Computed values

We ran DFT-r2SCAN on barium nickel tetrafluoride (space group Cmc2_1) and found that its magnetization M is 0.00 Bohr magnetons per atom.
When RuFe3Pb4 (space group R3) is calculated with DFT-PBEsol, the magnetization M is 0.90 Bohr magnetons per atom.
We ran DFT-PBEsol on Ba3Fe2O5Se (space group P4/mmm) (in the Ba3Fe2O5Te lattice) and found that its magnetization M is 0.76 Bohr magnetons per atom.
We ran DFT-PBEsol on Fe2PtCo (space group Pmm2) and found that its magnetization M is 1.82 Bohr magnetons per atom.
We ran SCAN on AuMn (space group Pm-3m) (remark: not the ground state) and found that its magnetization M is 2.13 Bohr magnetons per atom.
When NiPd (space group R-3m) (pressure: 3 GPa) is calculated with LDA (VWN), the magnetization M is 0.51 Bohr magnetons per atom.
When SrCaRu2O6 (space group Amm2) ([001] axis strained by +1.6%, remaining dimensions unchanged) is calculated with DFT-PBEsol (remark: doubtful: the k-mesh, or the interpolation on it, may be too coarse), the magnetization M is 0.03 Bohr magnetons per atom.
We ran PBE+U on Y2ZnCrO6 (space group P2_1/c) and found that its magnetization M is 0.20 Bohr magnetons per atom.
When Cd3Fe2As3P7 (space group R3m) is calculated with DFT-PBE, the magnetization M is 0.39 Bohr magnetons per atom.
When a two-dimensional crystal of VSn2S6 (isotropic in-plane strain of -1%) is calculated with DFT (LDA), the magnetization M is 0.11 Bohr magnetons per atom.
When Rb2VI6O18 (space group P-1) is calculated with PBE+U, the magnetization M is 0.04 Bohr magnetons per atom.
When Mn3Co3Sn2 (space group P4mm) is calculated with DFT-r2SCAN (remark: not the ground state), the magnetization M is 1.62 Bohr magnetons per atom.
When Nb2TiVO8 (space group Cm) ((001) biaxial strain, ε = -1.6%) is calculated with DFT-r2SCAN, the magnetization M is 0.17 Bohr magnetons per atom.
When RuFe2Ni (space group P4/mmm) is calculated with DFT (LDA), the magnetization M is 1.46 Bohr magnetons per atom.
When BiFeO3 (perovskite) is measured, the saturation moment per atom is 0.01 μB (in a saturating field, 5 K, weak ferromagnetism of canted antiferromagnet, epitaxial film, SQUID magnetometry). When alpha-bismuth iron oxide (uniaxially strained by +1% along [11-20]) is calculated with DFT-PBE (remark: not the ground state), the magnetization M is 0.78 Bohr magnetons per atom.
We ran DFT-PBEsol on CrNbS4 (space group Cmmm) and found that its magnetization M is 0.41 Bohr magnetons per atom.
When CuCd5O6 (space group P31m) is calculated with revTPSS, the magnetization M is 0.09 Bohr magnetons per atom.
We ran DFT-PBE on La2MnGa3 (space group P63/mmc) and found that its magnetization M is 0.49 Bohr magnetons per atom.
When dichromium pentafluoride (space group C2/c) is calculated with DFT (LDA), the magnetization M is 1.00 Bohr magnetons per atom.
We ran DFT-r2SCAN on Bi2Co4O9 (space group Pbam) and found that its magnetization M is 0.00 Bohr magnetons per atom.
When InVS2Se2 (space group Cm) is calculated with PBE+D3(BJ), the magnetization M is 0.33 Bohr magnetons per atom.
We ran DFT (LDA) on VHfAs2Cl2 (space group P2/m) (pressure: 0.5 GPa) and found that its magnetization M is 0.01 Bohr magnetons per atom.
When Cs2VPbBr6 (space group Fm-3m) is calculated with DFT-HSE06, the magnetization M is 0.30 Bohr magnetons per atom.
We ran DFT (LDA) on monoclinic MnSb2S4 (space group C2/m) (+1.5% biaxial strain in the (001) plane, other dimensions held) and found that its magnetization M is 0.71 Bohr magnetons per atom.